DFT results

CaLaSn6 (P4/mmm), -1% biaxial strain in the (110) plane
functional: PBEsol
N(E) within ~0.2 eV of EF: 0.459 states/eV per atom
strain-induced change in total energy: 1.966 meV atom⁻¹
mean in-plane normal stress in the tension-positive convention: -1.217 GPa

tetragonal BiTiSr2Se6 (P4/mmm, #123)
functional: PBE
N(E) within ~0.2 eV of EF: 0.475 states/eV per atom

monoclinic InAg (Pm, #6), (001) biaxial strain, ε∥ = +1.6%, ε⊥ = 0
functional: r²SCAN
N(E) within ~0.2 eV of EF: 0.299 states/eV per atom
strain-induced change in total energy: 4.673 meV atom⁻¹
mean in-plane normal stress in the tension-positive convention: 2.114 GPa

hexagonal MoBaS3 (P63/mmc, #194)
functional: LDA
N(E) within ~0.2 eV of EF: 0.501 states/eV per atom
spin polarization near EF: 53.06 %
maximum local spin moment: 1.011 μ_B